Computed values

## NpVF6 (space group Fm-3m)
r²SCAN+U results
volume: 19 Å^3/atom

## BaCuZnP2 (space group C2/m)
DFT-r2SCAN results
volume: 22 Å^3/atom

## Rb3NaPa3Se8 (space group R-3m)
r²SCAN+rVV10 results
volume: 33 Å^3/atom

## Ca5GeSi2 (space group I4/mcm)
DFT-r2SCAN results
volume: 27 Å^3/atom

## C8H13NO5S (space group Cmc2_1)
r²SCAN+rVV10 results
volume: 9 Å^3/atom

## Li2CuBrCl2 (space group Cmc2_1)
DFT-r2SCAN results
volume: 21 Å^3/atom

## Y3FeC4 (space group Immm)
DFT-r2SCAN results
volume: 14 Å^3/atom

## Zr3RhAl3Ge2 (space group P-62m)
DFT-r2SCAN results
volume: 17 Å^3/atom

## Ca2Y3NpN6 (space group C2/m)
DFT-r2SCAN results
volume: 15 Å^3/atom

## La8GeBi3Te4 (space group R-3m)
r²SCAN+rVV10 results
volume: 34 Å^3/atom

## Zn4Ga5Al2 (space group C2/m)
DFT-r2SCAN results
volume: 17 Å^3/atom

## Ti4CN (space group P2/m)
DFT-r2SCAN results
volume: 13 Å^3/atom